[HSE06] monoclinic InAlGa₂O₆ in Cm (remark: without LO-TO splitting): highest zone-center phonon = 760 cm⁻¹
[r2SCAN] trigonal CsNaSn₂Sb₂ in P3̄m1 (remark: without LO-TO splitting): highest zone-center phonon = 137 cm⁻¹
[EAM (force field)] MoSi2-type Zr2Pd in I4/mmm, +1.5% shear strain between [110] and [001] (remark: without LO-TO splitting): highest zone-center phonon = 183 cm⁻¹
[vdW-DF-cx] 1T-TiS2 in P-3m1, +3.38% shear strain between [11-20] and [1-100] (remark: without LO-TO splitting): highest zone-center phonon = 374 cm⁻¹
[PBEsol] tetragonal AgCuTl₂S₄ in I4̄2m (remark: without LO-TO splitting): highest zone-center phonon = 290 cm⁻¹
[HSE06] WTaRuNi in Pmmm (remark: without LO-TO splitting): highest zone-center phonon = 241 cm⁻¹
[HISS] trigonal SrMn₂Sb₂ in P3̄m1 (remark: not the ground state; doubtful: it relaxed to a cell whose proportions differ from the given one's by over 8%; without LO-TO splitting): highest zone-center phonon = 179 cm⁻¹
[PBEsol] monoclinic AlPO₄ in P2₁, -1.2% biaxial strain in the (001) plane (remark: without LO-TO splitting): highest zone-center phonon = 1241 cm⁻¹
[PBEsol] cubic CaLaAuGa in F4̄3m (remark: without LO-TO splitting): highest zone-center phonon = 173 cm⁻¹
[PET-OMat-S (machine-learned potential)] In5As2Sb3 in Imm2, -3% biaxial strain in the (001) plane (remark: without LO-TO splitting): highest zone-center phonon = 205 cm⁻¹
[PET-OMAD-S (machine-learned potential)] Hf3Ga in Pm-3n (remark: without LO-TO splitting): highest zone-center phonon = 191 cm⁻¹
[SevenNet-0 (machine-learned potential)] 1T-PtTe₂, -2.4% biaxial strain in the (0001) plane, other dimensions held (remark: without LO-TO splitting): highest zone-center phonon = 116 cm⁻¹